DFT results

Compound & Symmetry & System & Theory & Remark & Calculated Eg [eV] \\
\hline
NbMn2Te6 & C2/m & - & vdW-DF-cx & - & 0.00 \\
tetragonal Nb5W4Cr & P4/mmm, No. 123 & - & r2SCAN+rVV10 & - & 0.00 \\
monoclinic Sr3MoS6 & P21/c, No. 14 & - & hybrid DFT (HSE06) & - & 0.68 \\
trigonal Ge3TeSSe4 & P3m1, No. 156 & - & HSE06+D3(BJ) & - & 0.00 \\
SiH4 & C2/c & at 8 GPa & PBEsol+D3 & doubtful: it relaxed to a cell whose proportions differ from the given one's by over 8% & 2.64 \\
monoclinic SrCaAg2O4 & C2/c, No. 15 & - & hybrid DFT (HSE06) & - & 1.56 \\
MgZnPbSnTe4 & P2/m & - & DFT-PBEsol & - & 0.00 \\
orthorhombic YSn2 & Cmcm, No. 63 & +2.4% biaxial strain in the (001) plane, other dimensions held & DFT (r2SCAN) & - & 0.00 \\
trigonal TiMoS2Te2 & P3m1, No. 156 & - & HSE06+D3(BJ) & - & 0.30 \\
orthorhombic CoPtNi2Si4 & Amm2, No. 38 & Amm2 order with 50% unlike pairs & hybrid DFT (HSE06) & - & 0.00 \\
tetragonal CdB2O4 & I4/m, No. 87 & -2.4% uniaxial strain along [001] & GW (G0W0 from r2SCAN) & - & 4.91 \\
monoclinic Al5GaPN2Sb3 & Cm, No. 8 & - & hybrid DFT (HSE06) & - & 0.00 \\
NiAgB2Cl8 & P-3m1 & - & vdW-DF-C09 & - & 0.00 \\
tetragonal MgTiRh4Zn2 & P4/mmm, No. 123 & P4/mmm order with 67% unlike pairs & hybrid DFT (HSE06) & - & 0.00 \\
monoclinic In5AlN6 & Pm, No. 6 & - & r2SCANh & - & 0.94 \\
tetragonal CsMgP & P4/nmm, No. 129 & - & r2SCAN+D4 & - & 1.65 \\